Simulation summary

According to r2SCAN+rVV10, a single Mo adatom on monolayer MoS2 (remark: functionals disagree on its spin) has a nearest-neighbor S distance at the saddle point of the minimum-barrier hop of 2.58 Å, a height above the topmost atom of the clean surface at the saddle point of the lowest-barrier hop of 2.04 Å, a net Bader charge at the saddle point of the lowest-energy hopping path of 0.53 e and a magnitude of the adatom's Hirshfeld magnetic moment (spin only) at the easiest hop's transition state of 4.84 Bohr magnetons.